Computed values

monoclinic HfO$_{2}$ (P2$_{1}$/c, no. 14), vacancy–Ti defect pair (VO–TiHf), on the O site with 3 Hf neighbours at a mean 2.08 Å, net spin 2 μB at charge 0 and 1 μB at charge -1, in a metastable form at charge -1
functional: r²SCAN
remark: the spin is unsure; the host also self-traps holes; such barriers missed their lab check, and real ones can be far lower
classical activation energy for hole capture at charge -1, from the CC diagram: 2.11 eV
activation barrier for capture of a hole at charge -1, Marcus model: 2.34 eV

ZrHfO$_{4}$ (Pc, no. 7), H–C defect pair (H$_\text{i}$–C$_\text{O}$), on the O site with 2 Hf + 1 Zr neighbours at a mean 2.11 Å, net spin 1 μB at charge 0 and 0 μB at charge -1, in a metastable form at charge -1
functional: r²SCAN
remark: one charge is never the lowest (negative U); the host also self-traps holes; from an extrapolated curve; such barriers missed their lab check, and real ones can be far lower
classical activation energy for hole capture at charge -1, from the CC diagram: 0.38 eV

monoclinic ZrO$_{2}$ (P2$_{1}$/c, no. 14), N interstitial (N$_\text{i}$), net spin 1 μB at charge +4 and 0 μB at charge +3, in a metastable form at charge +3
functional: r²SCAN
remark: one charge is never the lowest (negative U); from an extrapolated curve; such barriers missed their lab check, and real ones can be far lower
classical barrier to electron trapping by the defect in charge state +4, from configuration-coordinate curves: 1.12 eV
Marcus barrier for conduction-band electron capture by the +4 charge state: 0.98 eV